Computed values

At the rev-vdW-DF2 level, the band of the Si-O stretch of O bonded to two Si (mixed with the O-Si stretch of SiH3 bonded to O; umbrella of SiH3 bonded to O; one mode per cell) at the reacting site before the step O-H* + O-SiH3* → (O)2SiH2* + H2 (earlier: SiH3(NiPr2) binds at O-H and loses NiPr2 as HNiPr2) on OH-terminated amorphous SiO2 (4.1 OH nm⁻²) (1.5 nm² cell) (remark: not checked against measurements; one small patch, and a learned potential made the glass) shows an IIR per cell (E ⊥ surface) of 47 km/mol.

At the r2SCAN+rVV10 level, the band of the symmetric C-H stretch of CH3 bonded to N (6 modes per cell) at the reacting site after the step O-H* + Hf(NMe2)4 → O-Hf(NMe2)3* + HNMe2 on Ge(100)-(2×1), with one OH and one H on each dimer, and every OH on the same side of the row (1.3 nm² cell) (remark: not checked against measurements; this method's intensities are noisy on Si and Ge, and weak ones by twofold or more; the product may have lower forms) shows an IIR per cell (E ⊥ surface) of 140 km/mol.

At the r2SCAN+rVV10 level, the band of the C-H stretch of CH2 bonded to C and N (the higher in wavenumber of 2 such; 2 modes per cell) at the reacting site after the step N-H* + Hf(NEtMe)4 → N-Hf(NEtMe)3* + HNEtMe on β-Si3N4(0001) covered with NH2 (6.0 nm⁻²) and NH (6.0 nm⁻²) (1.5 nm² cell) (remark: not checked against measurements; the product may have lower forms) shows an IIR per cell (E ⊥ surface) of 7.1 km/mol.

According to rev-vdW-DF2, the band of the bend of OH bonded to two Al (the 3rd highest in wavenumber of 4 such; 2 modes per cell) at the reacting site after the step O-H* + Hf(MeCp)2Me(OMe) → O-Hf(MeCp)2(OMe)* + CH4 on hydroxyl-terminated α-Al2O3(0001) (15.3 μ-OH/nm²) (1.4 nm² cell) (remark: not checked against measurements; the product may have lower forms; less sure, as it couples to atoms that were held) has an IIR per cell (E ⊥ surface) of 2.4 km/mol.

According to GGA-PBEsol, the band of the scissor of BH2 bonded to Ge and Si (one mode per cell) at the reacting site after the step BH3(g) + H* → BH2* + H2(g) (at a surface Ge atom next to Si) on Si(001)(2×1)-H (2.4 nm² cell) (remark: not checked against measurements; the product may have lower forms; rough, from few k-points) has an IR intensity per cell summed over both in-plane directions of 150 km/mol.

At the r2SCAN+rVV10 level, the band of the umbrella of CH3 bonded to Si (3 modes per cell) at the reacting site after the step N-H* + SiMe3(NMe2) → N-SiMe3* + HNMe2 on AlN(10-10) slab with a single H adsorbed on every top-layer N and a single NH2 on every top-layer Al (0.9 nm² cell) (remark: not checked against measurements; the product may have lower forms) shows an IIR per cell (E ⊥ surface) of 18 km/mol.

According to GGA-PBEsol, the band of the skeletal bend at Hf bonded to six O (mixed with the skeletal bend at Mo bonded to five C and O; skeletal bend at Hf bonded to seven O; one mode per cell) at the reacting site after the step Mo(CO)6 → Mo(CO)5* + CO on hydroxylated monoclinic HfO2(-111), with 2.3 terminal OH and 2.3 bridging OH per nm² (1.3 nm² cell) (remark: not checked against measurements; the product may have lower forms; less sure, as it couples to atoms that were held) has an IIR per cell (E ⊥ surface) of 3.7 km/mol.

At the GGA-PBEsol level, the band of the bend of AsH bonded to As and two Ga (the lower in wavenumber of 2 such; 4 modes per cell) on GaAs(100)-(2×2), ending in As dimers with one H each (1.3 nm² cell) (remark: not checked against measurements) shows an IIR per cell (E ⊥ surface) of 0.0 km/mol.